DFT results

crystal  case  method  remark  result
α-cristobalite SiO2(101) surface with 4.9 single silanol groups per nm²  band of the Si-O stretch of OH bonded to Si (mixed with the motion of the slab's own bonds; one mode per cell) at the reacting site after the step O-HfCl3* + NH3 → O-HfCl2(NH2)* + HCl (earlier: HfCl4 binds at O-H and loses Cl as HCl), A_cell = 1.6 nm²  r²SCAN+rVV10  not checked against measurements; the product may have lower forms  IR intensity per cell with the field normal to the surface 45 km/mol
hydroxylated m-HfO2(-111) surface (OH coverage: 2.3 nm⁻² terminal, 2.3 nm⁻² bridging)  band of the bend of OH bonded to two Hf (the 4th highest in wavenumber of 4 such; one mode per cell) at the reacting site after the step O-H* + WF6 → O-WF5* + HF, A_cell = 1.3 nm²  r²SCAN+rVV10  not checked against measurements; the product may have lower forms  IR intensity per cell with the field normal to the surface 38 km/mol
β-Si3N4(0001) with 6.0 F and 6.0 NH per nm²  band of the bend of NH bonded to two Si (mixed with the antisymmetric Si-N stretch of NH bonded to two Si; 9 modes per cell), 1.5 nm² cell  DFT (PBEsol)  not checked against measurements; rough, from few k-points  in-plane IR intensity per cell (x + y) 3100 km/mol
(2×1) Si(001) with H termination everywhere else  band of the rock of SiH3 bonded to Ge (2 modes per cell) at the reacting site after the step SiH4(g) → SiH3* + H* (at the two atoms of one dimer (bare Ge and bare Ge)), A_cell = 2.4 nm²  r²SCAN+rVV10  not checked against measurements; this method's intensities are noisy on Si and Ge, and weak ones by twofold or more; the product may have lower forms  IR intensity per cell with the field normal to the surface 0.7 km/mol
Al2O3(0001) (α phase, bare surface)  band of the antisymmetric C-H stretch of CH3 bonded to Si (the lower in wavenumber of 2 such; 2 modes per cell) at the reacting site after the step SiMe3(NMe2) → SiMe3* + NMe2*, A_cell = 1.4 nm²  r²SCAN+rVV10  not checked against measurements; the product may have lower forms  IR intensity per cell with the field normal to the surface 7.4 km/mol
clean Ru(0001)  band of the C-C stretch of CH3 bonded to C (mixed with the rock of CH3 bonded to C; skeletal bend at S bonded to C and three Ru; one mode per cell) at the reacting site after the step EtSH → SEt* + H* (EtSH dissociates at a bond to H), A_cell = 1.0 nm²  rev-vdW-DF2  not checked against measurements; the product may have lower forms  IR intensity per cell with the field normal to the surface 1.1 km/mol
Ge(100)-(2×1), with one SH and one H on each dimer, and every SH on the same side of the row  band of the bend of SH bonded to Ge (4 modes per cell), 1.3 nm² cell  DFT (PBEsol)  not checked against measurements  IR intensity per cell with the field normal to the surface 1.3 km/mol